DFT results

tetragonal Ti2Nb3Cu2 (#139), spin-orbit: if heavy by r²SCAN -> Allen-Dynes logarithmic average frequency ωln (r2SCAN, any SOC correction included) 15.0 meV, clean-limit λL (r2SCAN, SOC-corrected where applicable) 55 nm, intrinsic coherence length ξ0 (r²SCAN, SOC-corrected where applicable) 29 nm, spread of the SC gap Δ(k) over the FS (r2SCAN, incl. any SOC correction) 59 %, λ⟨ω²⟩ (r2SCAN, with any SOC correction) 317 meV²
MnP-type palladium monosilicide (#62), spin-orbit: if heavy by r²SCAN -> Allen-Dynes logarithmic average frequency ωln (r2SCAN, any SOC correction included) 16.9 meV, clean-limit λL (r2SCAN, SOC-corrected where applicable) 42 nm, intrinsic coherence length ξ0 (r²SCAN, SOC-corrected where applicable) 6072 nm, λ⟨ω²⟩ (r2SCAN, with any SOC correction) 178 meV²
B2 LaMg (Pm-3m), spin-orbit: if heavy by r²SCAN -> Allen-Dynes logarithmic average frequency ωln (r2SCAN, any SOC correction included) 9.4 meV, clean-limit λL (r2SCAN, SOC-corrected where applicable) 70 nm, intrinsic coherence length ξ0 (r²SCAN, SOC-corrected where applicable) 184 nm, spread of the SC gap Δ(k) over the FS (r2SCAN, incl. any SOC correction) 38 %, λ⟨ω²⟩ (r2SCAN, with any SOC correction) 105 meV², depairing critical current density in the clean limit 11 MA/cm²
trigonal Li5B6C6 (#162), spin-orbit: if heavy by r²SCAN -> Allen-Dynes logarithmic average frequency ωln (r2SCAN, any SOC correction included) 66.0 meV, clean-limit λL (r2SCAN, SOC-corrected where applicable) 72 nm, intrinsic coherence length ξ0 (r²SCAN, SOC-corrected where applicable) 12 nm, spread of the SC gap Δ(k) over the FS (r2SCAN, incl. any SOC correction) 163 %, λ⟨ω²⟩ (r2SCAN, with any SOC correction) 5034 meV²
rhombohedral Ti3Nb2C3N2 (#166), spin-orbit: if heavy by r²SCAN -> Allen-Dynes logarithmic average frequency ωln (r2SCAN, any SOC correction included) 32.6 meV, clean-limit λL (r2SCAN, SOC-corrected where applicable) 42 nm, intrinsic coherence length ξ0 (r²SCAN, SOC-corrected where applicable) 51 nm, spread of the SC gap Δ(k) over the FS (r2SCAN, incl. any SOC correction) 33 %, λ⟨ω²⟩ (r2SCAN, with any SOC correction) 1293 meV²
tetragonal ZrNbCN (#129), spin-orbit: if heavy by r²SCAN -> Allen-Dynes logarithmic average frequency ωln (r2SCAN, any SOC correction included) 23.9 meV, London magnetic penetration depth of the defect-free crystal 43 nm, intrinsic coherence length ξ0 (r²SCAN, SOC-corrected where applicable) 21 nm, spread of the SC gap Δ(k) over the FS (r2SCAN, incl. any SOC correction) 31 %, λ⟨ω²⟩ (r2SCAN, with any SOC correction) 1523 meV²
B2 CuBe, spin-orbit: if heavy by r²SCAN -> Allen-Dynes logarithmic average frequency ωln (r2SCAN, any SOC correction included) 29.2 meV, λ⟨ω²⟩ (r2SCAN, with any SOC correction) 498 meV²
tetragonal YRh4B4 (#137), spin-orbit: if heavy by r²SCAN -> Allen-Dynes logarithmic average frequency ωln (r2SCAN, any SOC correction included) 18.5 meV, clean-limit λL (r2SCAN, SOC-corrected where applicable) 74 nm, intrinsic coherence length ξ0 (r²SCAN, SOC-corrected where applicable) 17 nm, spread of the SC gap Δ(k) over the FS (r2SCAN, incl. any SOC correction) 37 %, λ⟨ω²⟩ (r2SCAN, with any SOC correction) 852 meV²
trigonal Pd4Be7Si (#164), spin-orbit: if heavy by r²SCAN -> Allen-Dynes logarithmic average frequency ωln (r2SCAN, any SOC correction included) 17.8 meV, clean-limit λL (r2SCAN, SOC-corrected where applicable) 53 nm, intrinsic coherence length ξ0 (r²SCAN, SOC-corrected where applicable) 471 nm, spread of the SC gap Δ(k) over the FS (r2SCAN, incl. any SOC correction) 59 %, λ⟨ω²⟩ (r2SCAN, with any SOC correction) 619 meV²
rhombohedral ScZr2 (#166), spin-orbit: if heavy by r²SCAN -> Allen-Dynes logarithmic average frequency ωln (r2SCAN, any SOC correction included) 12.9 meV, clean-limit λL (r2SCAN, SOC-corrected where applicable) 82 nm, intrinsic coherence length ξ0 (r²SCAN, SOC-corrected where applicable) 21 nm, spread of the SC gap Δ(k) over the FS (r2SCAN, incl. any SOC correction) 51 %, λ⟨ω²⟩ (r2SCAN, with any SOC correction) 210 meV²
tetragonal BaPd2P2 (#139), spin-orbit: if heavy by r²SCAN -> Allen-Dynes logarithmic average frequency ωln (r2SCAN, any SOC correction included) 4.5 meV, clean-limit λL (r2SCAN, SOC-corrected where applicable) 69 nm, intrinsic coherence length ξ0 (r²SCAN, SOC-corrected where applicable) 41 nm, spread of the SC gap Δ(k) over the FS (r2SCAN, incl. any SOC correction) 66 %, λ⟨ω²⟩ (r2SCAN, with any SOC correction) 151 meV²
trigonal Zr4MoTc7 (#164), spin-orbit: if heavy by r²SCAN -> Allen-Dynes logarithmic average frequency ωln (r2SCAN, any SOC correction included) 13.1 meV, clean-limit λL (r2SCAN, SOC-corrected where applicable) 78 nm, intrinsic coherence length ξ0 (r²SCAN, SOC-corrected where applicable) 11 nm, spread of the SC gap Δ(k) over the FS (r2SCAN, incl. any SOC correction) 23 %, λ⟨ω²⟩ (r2SCAN, with any SOC correction) 346 meV²
rhombohedral Li2MgB4 (#166), spin-orbit: if heavy by r²SCAN -> Allen-Dynes logarithmic average frequency ωln (r2SCAN, any SOC correction included) 59.4 meV, clean-limit λL (r2SCAN, SOC-corrected where applicable) 50 nm, intrinsic coherence length ξ0 (r²SCAN, SOC-corrected where applicable) 71 nm, spread of the SC gap Δ(k) over the FS (r2SCAN, incl. any SOC correction) 194 %, λ⟨ω²⟩ (r2SCAN, with any SOC correction) 2536 meV², thermodynamic critical field μ₀H_c(T = 0 K) 72 mT
monoclinic TiNb2Mo3Ga2 (#5), spin-orbit: if heavy by r²SCAN -> Allen-Dynes logarithmic average frequency ωln (r2SCAN, any SOC correction included) 16.6 meV, clean-limit λL (r2SCAN, SOC-corrected where applicable) 97 nm, intrinsic coherence length ξ0 (r²SCAN, SOC-corrected where applicable) 7 nm, spread of the SC gap Δ(k) over the FS (r2SCAN, incl. any SOC correction) 43 %, λ⟨ω²⟩ (r2SCAN, with any SOC correction) 444 meV², depairing critical current density in the clean limit 149 MA/cm²
antifluorite diberyllium boride, spin-orbit: if heavy by r²SCAN -> Allen-Dynes logarithmic average frequency ωln (r2SCAN, any SOC correction included) 57.6 meV, clean-limit λL (r2SCAN, SOC-corrected where applicable) 27 nm, intrinsic coherence length ξ0 (r²SCAN, SOC-corrected where applicable) 100 nm, spread of the SC gap Δ(k) over the FS (r2SCAN, incl. any SOC correction) 9 %, λ⟨ω²⟩ (r2SCAN, with any SOC correction) 2314 meV²
orthorhombic NbMoSi (#69), spin-orbit: if heavy by r²SCAN -> Allen-Dynes logarithmic average frequency ωln (r2SCAN, any SOC correction included) 19.1 meV, clean-limit λL (r2SCAN, SOC-corrected where applicable) 63 nm, intrinsic coherence length ξ0 (r²SCAN, SOC-corrected where applicable) 41 nm, spread of the SC gap Δ(k) over the FS (r2SCAN, incl. any SOC correction) 48 %, λ⟨ω²⟩ (r2SCAN, with any SOC correction) 370 meV²
hexagonal Mg4BeB7 (#187), spin-orbit: if heavy by r²SCAN -> Allen-Dynes logarithmic average frequency ωln (r2SCAN, any SOC correction included) 49.3 meV, clean-limit λL (r2SCAN, SOC-corrected where applicable) 42 nm, intrinsic coherence length ξ0 (r²SCAN, SOC-corrected where applicable) 26 nm, spread of the SC gap Δ(k) over the FS (r2SCAN, incl. any SOC correction) 98 %, λ⟨ω²⟩ (r2SCAN, with any SOC correction) 2750 meV²
hexagonal Y3Al5Si (#189), spin-orbit: if heavy by r²SCAN -> Allen-Dynes logarithmic average frequency ωln (r2SCAN, any SOC correction included) 17.3 meV, λ⟨ω²⟩ (r2SCAN, with any SOC correction) 181 meV²
tetragonal YbRuSi3 (#107), spin-orbit: if heavy by Eliashberg theory (on r2SCAN's linear response, with PBEsol's spin-orbit correction) -> Allen-Dynes logarithmic average frequency ωln (r2SCAN, any SOC correction included) 15.9 meV
Mg6B2N (P-6m2), spin-orbit: if heavy by r²SCAN -> Allen-Dynes logarithmic average frequency ωln (r2SCAN, any SOC correction included) 40.9 meV, clean-limit λL (r2SCAN, SOC-corrected where applicable) 62 nm, intrinsic coherence length ξ0 (r²SCAN, SOC-corrected where applicable) 91 nm, spread of the SC gap Δ(k) over the FS (r2SCAN, incl. any SOC correction) 376 %, λ⟨ω²⟩ (r2SCAN, with any SOC correction) 1456 meV²
monoclinic Li2PdH3 (#12), spin-orbit: if heavy by r²SCAN -> Allen-Dynes logarithmic average frequency ωln (r2SCAN, any SOC correction included) 54.0 meV, λ⟨ω²⟩ (r2SCAN, with any SOC correction) 2057 meV²
orthorhombic Pd2B (#58), spin-orbit: if heavy by r²SCAN -> Allen-Dynes logarithmic average frequency ωln (r2SCAN, any SOC correction included) 13.9 meV, λ⟨ω²⟩ (r2SCAN, with any SOC correction) 248 meV²
Y2Zr6N7 (Fm-3m), spin-orbit: if heavy by r²SCAN -> Allen-Dynes logarithmic average frequency ωln (r2SCAN, any SOC correction included) 30.5 meV, clean-limit λL (r2SCAN, SOC-corrected where applicable) 61 nm, intrinsic coherence length ξ0 (r²SCAN, SOC-corrected where applicable) 119 nm, spread of the SC gap Δ(k) over the FS (r2SCAN, incl. any SOC correction) 31 %, λ⟨ω²⟩ (r2SCAN, with any SOC correction) 781 meV²
hexagonal NbAlB4 (#191), spin-orbit: if heavy by r²SCAN -> Allen-Dynes logarithmic average frequency ωln (r2SCAN, any SOC correction included) 39.8 meV, λ⟨ω²⟩ (r2SCAN, with any SOC correction) 580 meV²